Simulation summary

Within DFT-PBEsol, ordered Si0.25Ge1.75Mo (space group Pm, #6) is found to have a near-Fermi-level density of states (DOS, window half-width ≈ 0.4 eV) of 0.140 states/eV per atom.
Within DFT-PBEsol, a (11-20) slab of Zn2PI (space group R3m, #160) (6.0 Å film) is found to have an E_surf of 0.36 J m-2.